First-principles data

PET-OMat-S (machine-learned potential) predicts that a (101̄0)-oriented Cr₃Fe₃GeAs₂ surface (P6̄2m, No. 189) (d_slab = 15.3 Å) has a surface energy σ of 1.65 J/m^2.
MACE-MPA-0 (machine-learned potential) predicts that a (010)-oriented Mo₂Si₃Ge surface (Amm2, No. 38) (d_slab = 4.6 Å) has a surface energy σ of 1.77 J/m^2.
MS-B86bl predicts that the (100) surface of Ir-Pt compound Ir₂Pt (I4/mmm, No. 139) (d_slab = 6.8 Å) (remark: doubtful: it includes the strain energy of another functional's geometry) has a surface energy σ of 2.81 J/m^2.
LDA predicts that the (110) surface of ZrPdIn2 (Cmcm) (8.1 Å film) (remark: doubtful: it includes the strain energy of another functional's geometry) has a surface energy σ of 1.66 J/m^2.
LDA predicts that the (010) surface of WMo₂Ge₆ (tungsten molybdenum germanide) (Immm, No. 71) (d_slab = 16.4 Å) (remark: doubtful: it includes the strain energy of another functional's geometry) has a surface energy σ of 1.85 J/m^2.
HSEsol predicts that the (101̄0) surface of V-Mo-Cr compound V₂Mo₃Cr₄ (P3̄m1, No. 164) (d_slab = 7.3 Å) (remark: doubtful: it includes the strain energy of another functional's geometry) has a surface energy σ of 3.79 J/m^2.
PBEsol gives the (010) surface of Mg2Cd3S5 (Imm2) (10.2 Å film) a surface energy σ of 0.59 J/m^2.
r²SCAN predicts that the (001) surface of PtPS (P213) (8.7 Å film) has a surface energy σ of 0.41 J/m^2.